Computed values

| formula | symmetry | method | result |
|---|---|---|---|
| Sc3Am(BO3)4 | C2 | DFT-r2SCAN | magnetic moment per atom 0.3 μB per atom |
| C30H22N8O2 | P-1 | r²SCAN+rVV10 | average C Bader charge 0.29 e; average H Bader charge 0.18 e; average O Bader charge -1.26 e; average N Bader charge -1.28 e |
| La2PtCuZn4 | Amm2 | DFT-r2SCAN | total DOS at the Fermi energy calculated with SOC 0.42 per eV per atom; E_coh with spin-orbit coupling 3.37 eV/atom |
| CuAu3In | Pmmn | DFT-r2SCAN | computed band gap Eg 0.0 eV |